HSE06 on r2SCAN geometries gives an O atom (bonded to 2 In and 1 Ga; 2.68 Å from the defect) at interstitial H (charge -1; as a hydroxyl; nearest metals Ga at 2.4 Å, Zn at 2.6 Å, Ga at 2.6 Å, In at 2.7 Å and In at 2.9 Å) in amorphous InGaZnO4 (cooled at 3 K/ps) (remark: such values missed their lab check; a learned potential made the glass; metals trap two of the electrons, and in HSE06 such forms are almost never as stable as charge +1; includes a lasting rearrangement of the glass) a ¹⁷O quadrupolar coupling constant C_Q of 5.49 MHz.
HSE06 on r2SCAN geometries gives an O atom (bonded to 1 Ga and 2 Zn at 1.83 to 1.96 Å) in amorphous mixed oxide of indium, gallium and zinc in the atomic proportions 1:3:2 (defect-free, quenched sample 2) (remark: such values missed their lab check; a learned potential made the glass) a ¹⁷O quadrupolar coupling constant C_Q of 5.23 MHz.
LAK on r2SCAN geometries gives an O atom (bonded to 2 In and 1 Zn; 3.45 Å from the defect) at an O vacancy holding one H (charge -1; as H on metal; the missing O was bonded to 2 In and 2 Zn; nearest metals In at 1.3 Å, In at 1.7 Å, In at 2.8 Å, Zn at 3.8 Å and Ga at 3.8 Å) in amorphous mixed oxide of indium, gallium and zinc in the atomic proportions 3:1:2 (remark: such values missed their lab check; a learned potential made the glass; metals trap two of the electrons, and in HSE06 such forms are almost never as stable as charge +1) a ¹⁷O quadrupolar coupling constant C_Q of 2.49 MHz.
DFT (r2SCAN) gives an O atom (bonded to 1 In and 3 Zn; 2.58 Å from the defect) at interstitial H (charge -1; as H on metal; nearest metals Zn at 1.7 Å, In at 1.9 Å, In at 2.9 Å, Zn at 3.1 Å and In at 3.5 Å) in amorphous mixed oxide of indium, gallium and zinc in the atomic proportions 5:1:3 (remark: such values missed their lab check; a learned potential made the glass; usually not the lowest form at this charge; includes a lasting rearrangement of the glass) a ¹⁷O quadrupolar coupling constant C_Q of -2.82 MHz and an asymmetry parameter η of the electric field gradient tensor of 0.73.
DFT (r2SCAN) gives an O atom (bonded to 1 In, 1 Ga and 1 Zn at 1.84 to 2.12 Å) in amorphous In-Ga-Zn oxide (In:Ga:Zn = 4:1:1) (defect-free, quenched sample 2) (remark: such values missed their lab check; a learned potential made the glass) a ¹⁷O quadrupolar coupling constant C_Q of 5.53 MHz and an asymmetry parameter η of the electric field gradient tensor of 0.14.
DFT (r2SCAN) predicts that an O atom (neighbours Zn at 1.94 Å (which has 3 O), Zn at 1.96 Å (4 O), Zn at 2.11 Å (4 O), Zn at 2.26 Å (4 O); 2.72 Å from the defect) at an O vacancy (charge 0; the missing O was bonded to 1 In, 1 Ga and 2 Zn; nearest metals Ga at 1.7 Å, Zn at 1.7 Å, In at 1.8 Å, Zn at 2.3 Å and In at 3.4 Å) in amorphous In-Ga-Zn oxide (In:Ga:Zn = 1:1:2) (remark: such values missed their lab check; a learned potential made the glass) has a ¹⁷O quadrupolar coupling constant C_Q of 1.91 MHz and an asymmetry parameter η of the electric field gradient tensor of 0.74.
r2SCAN with semicore states gives an O atom (bonded to 3 In at 2.07 to 2.14 Å) in amorphous In2O3 (defect-free, quenched sample 2) (remark: such values missed their lab check; a learned potential made the glass) a ¹⁷O quadrupolar coupling constant C_Q of 4.68 MHz.
DFT (r2SCAN) predicts that an O atom (bonded to 1 In and 2 Ga; 3.57 Å from the defect) at interstitial H (charge -1; as H on metal; nearest metals Ga at 1.7 Å, In at 2.0 Å, Ga at 2.7 Å, In at 3.3 Å and In at 3.3 Å) in indium gallium oxide (amorphous, 1 In per 1 Ga) (remark: such values missed their lab check; a learned potential made the glass; usually not the lowest form at this charge) has a ¹⁷O quadrupolar coupling constant C_Q of 6.07 MHz and an asymmetry parameter η of the electric field gradient tensor of 0.35.